Calculated properties

With r²SCAN, we obtain for ZrHo₂S₅ [Pnma] a conduction-band effective mass of 0.85 m_0.